First-principles data

titanium disilicide (TiSi2) in Cmcm, one N atom captured by the Ti monovacancy, N coordinated by 3 Si and 1 Ti | r2SCAN+rVV10 on rescaled r2SCAN geometries (remark: not checked against measurements) | binding energy of interstitial N to the vacancy (positive if they attract, without zero-point energy): 1.07 eV | binding energy of interstitial N to the vacancy (positive if they attract, with zero-point energy from r2SCAN): 1.07 eV